Computed values

compound  symmetry  theory  remark  alloy formation enthalpy from the C2/m parent compounds Mn₄FeGa and Mn₄CoGa [meV atom⁻¹]  Poisson's ratio (Hill)  polycrystalline longitudinal elastic wave velocity vl [km s⁻¹]  transverse acoustic velocity vT in polycrystalline form [km s⁻¹]  elastic Debye temperature θD [K]
Mn8FeCoGa2  P-1  DFT (PBEsol)  doubtful  0.750  0.305  5.942  3.146  468.5